Simulation summary

DFT (LDA) run on (110)-oriented V2Al3 surface (P4/m), 8.5 Å film (remark: doubtful: it includes the strain energy of another functional's geometry) finished: surface energy per unit area = 2.5 J/m^2
hybrid DFT (HSE06) run on NbSiSb (P4/nmm), (101) surface, 9.9 Å film (remark: doubtful: it includes the strain energy of another functional's geometry) finished: surface energy per unit area = 1.8 J/m^2